[RPBE//rev-vdW-DF2] reaction I2* → 2 I* on Mo/Si-terminated tetragonal MoSi2(110) (remark: no saddle, as the path falls straight to the products; a reactant or product has no intact minimum): top of the proposed energy profile, with the gas-phase reactant as the zero of energy = -1.02 eV
[optB88-vdW//rev-vdW-DF2] SiH3CH3* → SiH2CH3* + H* step on Si-terminated NbSi2(10-12) at a CH3O precoverage of 7.8 nm⁻², cell cross-section 1.53 nm^2 (remark: the same calculation in rev-vdW-DF2 missed its lab check on clean surfaces' barriers; the surface itself rearranges; the layer rearranges into a higher form than its reference, and a lower one may exist; the barrier may be far too high, as the top wasn't joined to the reactant; no saddle, as the path falls straight to the products): top of the proposed energy profile, with the gas-phase reactant as the zero of energy = 0.95 eV